Simulation summary

1. O diffusion in bulk fcc Ag: RPBE (remark: the same calculation in r2SCAN missed its lab check) energy of the substitutional O above the most stable state of O there 0.27 eV, energy of the interstitial O above the most stable state of O there 0.00 eV
2. O diffusion along the Σ3 (111)[1-10] symmetric tilt grain boundary in bcc Mo: r2SCAN (remark: this method missed its lab check) energy of the substitutional O above the most stable state of O there 0.87 eV, energy of the interstitial O above the most stable state of O there 0.00 eV
3. O interfacial diffusion along the coincidence boundary between Cu(111) and 3C-SiC(111) terminated by Si, coincidence-site match of 13:9 surface cells, θ = 13.9°, SiC strain -1.4%, -1.4%: PBEsol (remark: the same calculation in r2SCAN missed its lab check; an idealized interface) energy of the substitutional O above the most stable state of O there 0.13 eV, energy of the interstitial O above the most stable state of O there 0.00 eV